{"formula": "Pd6Se", "sg": "Pnma, #62", "case": "(100) surface", "xc": "the study of adsorption in HSE06+D4 (starting from r2SCAN's structures)", "carbon adsorption energy E_ads at the HSE06-D4 level [eV]": 0.61}
{"formula": "Pd3Se2", "sg": "R32, #155", "case": "(10-11) surface", "xc": "the study of adsorption in HSE06+D4 (starting from r2SCAN's structures)", "carbon adsorption energy E_ads at the HSE06-D4 level [eV]": 3.65, "E_ads of CH3 (HSE06+D4) [eV]": 0.98, "HSE06-D4 adsorption energy of C relative to that of CH3 [eV]": 2.67}
{"formula": "Ni2W", "sg": "Immm, #71", "case": "(110) surface", "xc": "the study of adsorption in HSE06+D4 (starting from r2SCAN's structures)", "carbon adsorption energy E_ads at the HSE06-D4 level [eV]": 1.87, "E_ads of CH3 (HSE06+D4) [eV]": -0.31, "HSE06-D4 adsorption energy of C relative to that of CH3 [eV]": 2.18}
{"formula": "chalcopyrite InLiSe2", "case": "(110) surface", "xc": "the study of adsorption in HSE06+D4 (starting from r2SCAN+rVV10's structures)", "carbon adsorption energy E_ads at the HSE06-D4 level [eV]": 5.65}
{"formula": "SnPd6Mg", "sg": "P4/mmm, #123", "case": "(201) surface", "xc": "the study of adsorption in HSE06+D4 (starting from r2SCAN's structures)", "carbon adsorption energy E_ads at the HSE06-D4 level [eV]": 2.51, "E_ads of CH3 (HSE06+D4) [eV]": 0.62, "HSE06-D4 adsorption energy of C relative to that of CH3 [eV]": 1.89}